First-principles data

Calculations on e + Nb(SH)5 → SH + Nb(SH)4+ + 2e (dissociative ionization, gas phase) with r²SCAN-D4//ωB97X-D3(BJ) (remark: not checked against measurements) yield a thermochemical threshold at 0 K of 9.26 eV.
Calculations on a free-standing 0.68 nm thick (110) film of WSi2 (I4/mmm) (3 atomic layers, with 5.6 F atoms/nm² adsorbed in an ordered layer on the top face) with DFT (r2SCAN) (remark: not checked against measurements; magnetic here, unlike the bulk, perhaps spuriously) yield a [E(slab + n F) − E(slab) − (n/2) E(F2)]/n without ZPE of -3.77 eV.
Calculations on the positive Frank partial dislocation in indium arsenide (InAs) (F-43m) (partial with b = 1/3⟨111⟩ bounding a (111) stacking fault, ξ ∥ ⟨110⟩, lowest-energy core of those found, dipole supercell with cores 22 Å apart) with DFT (r2SCAN) (remark: not checked against measurements) yield an elastic energy prefactor Kb²/(4π) of the dislocation line of 0.261 eV/Å and a dislocation excess volume per unit length (average of As and In cores) of -0.1 Å³/Å.
Calculations on complex formation in water (C2H5NO2 + [TiO(OH)4]²⁻ → [TiO(C2H4NO2)(OH)3(H2O)]²⁻) (ligand, in any protonation state: glycinate) with LC-ωPBE-D3(BJ)/SMD//B3LYP-D4 with no outer waters (remark: not checked against measurements, and ωB97M-V/SMD's mean absolute error on binding constants is 8.1 log units) yield a logarithmic equilibrium constant log K at 25 °C of 2.5.
With hybrid DFT (HSE06), we obtain for N on O's site in amorphous In-Ga-Zn oxide (In:Ga:Zn = 3:1:1) (at an O site originally bonded to Zn at 1.96 Å, Zn at 2.06 Å, In at 2.08 Å, Zn at 2.14 Å, Fermi level at the conduction band minimum, against ½N2 and ½O2) (remark: a learned potential made the glass; not checked against measurements, and a related check on crystals missed; one site in one model) a charged-state formation energy (q = +1) of 4.78 eV and a charged-state formation energy (q = -1) of 4.21 eV.
With r²SCAN+rVV10, we obtain for SiH4 on OCH3-functionalized α-cristobalite SiO2(101) (4.9 OCH3 per nm²) (intact molecule, surface coverage 0.61 nm^-2) a net charge of the adsorbed species by Bader partitioning of 0.01 e and a vacuum-level change caused by the adsorbate of 0.17 eV.
With ωB97M-V//ωB97X-D3(BJ), we obtain for gaseous Hf(NH2)2 (name: diamidohafnium) (remark: the spin-orbit correction may lower a closed shell slightly too much) a multiplicity of the electronic ground state of 1.
With B3LYP-D4/C-PCM, we obtain for Si–Ge bond cleavage in SiH2(GeH3)-GeH3 (a cluster model of SiGe) by F⁻ in aqueous solution (explicit solvation by 3 further H2O, 1 mol dm⁻³ etchant, by an associative mechanism) (remark: this method missed its lab check; ωB97M-V's barriers for Ge and SiGe are far above those from measured etch rates) an increase in Gibbs energy at 25 °C across the pair of points setting the barrier in ωB97M-V of 102.0 kJ mol⁻¹.
With DFT (LDA), we obtain for polar orthorhombic (Pca21) ZrO2 with Be on 3.12% of the cation sites and compensating vacancies on 1.56% of the O sites (biaxially strained (+2%) (001) film, one Zr31BeO63 special quasi-random supercell, monodomain state, direction 1 the long axis and direction 3 the polar axis, with P measured from fluorite) (remark: not checked against measurements) an elastic modulus C11 of 288 GPa, an elastic modulus C22 of 345 GPa, an elastic modulus C33 of 314 GPa, an elastic modulus C23 of 104 GPa, an elastic modulus C13 of 94 GPa and an elastic modulus C12 of 99 GPa.
With DFT (r2SCAN), we obtain for a Zn atom (neighbours O at 1.94, 2.00 and 2.09 Å; H at 1.54 Å; nearest metal Ga at 3.03 Å; 1.54 Å from the defect) at interstitial H (charge -1; as H on metal; nearest metals Zn at 1.5 Å, Ga at 2.1 Å, In at 2.6 Å, In at 3.2 Å and Ga at 3.5 Å) in amorphous indium gallium zinc oxide with an atomic ratio of In:Ga:Zn = 2:1:1 (remark: not checked against measurements; a learned potential made the glass; usually not the lowest form at this charge; without the cell's charged background, about 0.2 eV higher per unit of positive charge; with the core hole its sign may differ) an initial-state ΔBE(Zn 1s) vs. the Zn mean in the defect-free film of 0.46 eV and an initial-state Zn 1s core-level binding energy shift relative to the same atom in the defect-free structure of 0.23 eV.
With r²SCAN + a Boltzmann size-effect model, we obtain for L10 PtZn (monocrystalline with (100) top facet, current flow along [010], zero surface specularity) (remark: not checked against measurements; its bulk resistivity comes from a calculation that missed its lab check) an electrical resistivity as a 5 nm thin film at 295 K of 20.3 μΩ-cm, an electrical resistivity as a 10 nm thin film at 295 K of 12.4 μΩ-cm and an electrical resistivity as a 20 nm thin film at 295 K of 8.03 μΩ-cm.
With rev-vdW-DF2, we obtain for the Si-terminated IrSi(011) slab with F substituted at one Si site 1.5 Å below the surface (indices refer to a cell with b < a < c) (remark: metastable, as a structure with a displaced host atom lies over 1 eV lower) a height of F relative to the top atomic plane of the clean surface of -1.20 Å, a F displacement from the ideal lattice site of 0.49 Å, a d_min(F–Ir) of 2.15 Å, a d_min(F–Si) of 2.63 Å, an atoms-in-molecules (AIM) charge of fluorine of -0.66 e and a maximal displacement magnitude among host atoms of 0.21 Å.
With r²SCAN+rVV10, we obtain for polar orthorhombic (Pca21) Hf0.5Zr0.5O2 with Sc on 6.25% of the cation sites and compensating vacancies on 1.56% of the O sites (film orientation (111), -1% biaxial strain, Hf15Zr15Sc2O63 simulation cell, one quasi-random structure) a Z*(Sc), mean of 3.93 e, a Z*(Hf), mean of 5.21 e, a Z*(Zr), mean of 5.31 e and a Z*(O), mean of -2.63 e.
With ωB97M-V//ωB97X-D3(BJ), we obtain for the gas-phase electron-impact dissociative ionization CHF2O + e⁻ → H⁺ + COF2 + 2e⁻ (parent molecule: difluoromethoxy radical) (remark: not checked against measurements) a thermochemical threshold at 0 K of 13.66 eV.
Calculations on the bimolecular gas-phase exchange RhCl(PF3)2 + Al(CH3)3 → Rh(CH3)(PF3)2 + Al(CH3)2Cl with PW6B95-D3(BJ)//ωB97X-D3(BJ) (remark: not checked against measurements) yield a relative enthalpy ΔH of the singlet TS in step 1 of 2 at 298 K (separated reactants as zero) of -138.4 kJ mol⁻¹.
Calculations on OH adsorbed on (CH3)3CN-precovered Mo(110) with 1.7 (CH3)3CN per nm² (slab cell with a surface area of 1.75 nm²) with rev-vdW-DF2 yield a net charge of the adsorbed species by Bader analysis of -0.65 e, a ΔΦ (after minus before adsorption) of -0.17 eV and a highest harmonic wavenumber of the adsorbate of 3632 cm⁻¹.
Calculations on gaseous Fe(mmp)3 (mmp: 1-methoxy-2-methyl-2-propoxo) with PBE0-D3(BJ) yield a shortest center-to-ligand Fe-O distance of 1.832 Å, a maximum Fe-O distance between the central atom and its ligands of 2.756 Å, an IAO atomic charge at the Fe center of 1.73 e and a net atomic charge of the central iron atom by Bader partitioning of 1.87 e.
Calculations on the aluminum–indium neutral-atom pair in isolation (head-on approach along the lowest potential curve found, at the stated c.m. energy) with scalar-relativistic ωB97M-V (remark: not checked against measurements) yield a minimum interatomic separation R_min in a collision at 1000 eV of 0.532 Å and a minimum interatomic separation R_min in a collision at 3000 eV of 0.360 Å.
With ωB97M-V/SMD//B3LYP-D4, we obtain for the second transition state in the aqueous cleavage of the Si-O bond of Si(OH)F2-OH by HF2⁻ (3 further explicit waters, etchant at 1 mol/L, associative path; at this point: Si-O forms and H transfer) a WBI(Si–O_leaving) of 0.56, a central Si atomic charge (IAO) of 2.00 e, an IAO charge on the leaving O of -0.82 e and a Wiberg index for the partially formed Si-O bond of 0.07.
With harmonic transition-state theory on r²SCAN+rVV10//rev-vdW-DF2, we obtain for MoO2(HBr)(NH2)Br_ads → MoO2(NH2)Br_ads + HBr_ads on Mo2N(001) (β phase, Mo/N surface termination) (remark: the same calculation in rev-vdW-DF2 missed its lab check on barriers; the barrier may be far too high, as the path may not begin at the reactant's lowest pose; no saddle, as the path falls straight to the products) a log10 k_f(200 °C) in s⁻¹ of -19.2, a log10 k_f(300 °C) in s⁻¹ of -13.7, a log10 k_f(400 °C) in s⁻¹ of -9.9 and a log10 of the backward rate constant in site⁻¹ s⁻¹ at 300 °C and unit coverages of -15.1.
With r²SCAN+rVV10, we obtain for a tetragonal KNbO3(001) thin film (space group P4mm) with gold (001) top and bottom electrodes shorted together (17 cation planes thick, ending in KO, fcc Au strained to fit the film, abrupt single-domain model, at the interface that the polarization points away from) (remark: not checked against measurements) a number of contacts per unit area between film O and electrode Au atoms of 6.3 per nm², a smallest interatomic separation between film-side O and electrode-side Au of 2.06 Å, a mean contact distance between the film's oxygen and the electrode's gold atoms of 2.06 Å, a number of contacts per unit area between film K and electrode Au atoms of 31.7 per nm², a smallest interatomic separation between film-side K and electrode-side Au of 2.94 Å and a mean contact distance between the film's potassium and the electrode's gold atoms of 3.50 Å.
With r²SCAN on HSE06 geometries, we obtain for an aluminum atom occupying a titanium lattice site adjacent to an oxygen vacancy in rutile TiO2 (P42/mnm) (charge 0, spin 1/2, about C1 symmetry, nucleus: O with 3 Ti at 1.86 to 2.00 Å, 2.0 Å from the atom with the most spin) (remark: the sign means little, as η is near 1) a ¹⁷O C_Q of 1.03 MHz.
Calculations on the reaction PtCl2(CO)2(g) + Si2H6(g) → PtSi(s) + SiCl2(g) + 2 CO(g) + 3 H2(g) with optB88-vdW//rev-vdW-DF2 (remark: this method missed its lab check, putting depositions too far uphill) yield a ΔE_rxn (electronic) of -0.58 eV, a Δ_rG at 200 °C, p_i = 1 bar for every gas of -3.18 eV, a Δ_rG at 300 °C, p_i = 1 bar for every gas of -3.67 eV and a Δ_rG at 400 °C, p_i = 1 bar for every gas of -4.15 eV.
With ωB97M-V/C-PCM//B3LYP-D4, we obtain for H3O⁺-assisted cleavage of the Si–O bond by H3PO4 in water for the Si(OSiH3)2(OH)-OSiH3 cluster model of SiO2 (associative route in 1 M pre-associated etchant with 3 extra explicit solvent waters) (remark: this method missed its lab check; the change with temperature is unreliable) a log₁₀(k_TST/s⁻¹) per bond (80 °C, [preassociated etchant] = 1 M) of -0.3 and a log₁₀(k_TST/s⁻¹) per bond (160 °C, [preassociated etchant] = 1 M) of 0.0.